Simulation summary

We ran r²SCAN+rVV10 on a 2D sheet of Co2MnSe6 in C2/m, #12 (1 ML) and found that its cleaving energy is 0.47 J m-2.
When a B-on-Ge substitution (B_Ge) (site 3 of 10) in Ge5Sn2 in Cm, #8 (1-in-30 replacement) is calculated with r2SCAN, the length of lattice vector a is 7.219 angstrom, the lattice parameter b is 4.166 angstrom, the c is 24.02 angstrom, the average distance from the impurity site to the 4 nearest atoms is 2.247 angstrom and the atomic volume change ΔΩ/Ω_0 is -2.419 %.
We ran HSE06 on Cl substituting for C (site 1 of 2) in Ta4AlC3 in P63/mmc (4.17% Cl) and found that its electronic density of states near the Fermi level (within about 0.4 eV) is 0.263 states/eV per atom.
We ran r2SCAN on substitutional Ti on the K site in perovskite potassium metatantalate (1 of 8 replaced) (remark: doubtful: a label or description may not fit the structure that was computed) and found that its average distance from the impurity site to the 12 nearest atoms is 2.717 angstrom.
We ran HSE06 on N4NaNbSc2 in Fmm2, #42 and found that its hole effective mass (harmonic mean over directions) is 1.588 m_0.
When a (110)-oriented surface of manganese aluminum in Pm-3m, #221 (14.4 Å thick layer) is calculated with HSE12s, the electronic density of states near the Fermi level (within about 0.2 eV) is 0.248 states/eV per atom, the spin polarisation near the Fermi level is -43.18 % and the maximum atom-resolved spin moment is 4.330 Bohr magnetons.
When HgSSeZn in R3m, #160 is calculated with HSE06, the computed minimum direct energy gap is 0.749 eV.
When Fe2HfO9Sr3 in P-3m1, #164 is calculated with r2SCAN, the length of lattice vector a is 5.544 angstrom and the c is 6.811 angstrom.